## interstitial O at the asymmetric 52.2° grain boundary (3 -4 0)/(2 -11 10) (Σ75) in fcc Rh, site ranked 148 of 164 from the most stable by a learned potential, 0.92 solute atoms per nm²
RPBE results
remark: not checked against measurements
solute segregation energy with respect to the most stable solute site in bulk Rh (negative for attraction): -0.07 eV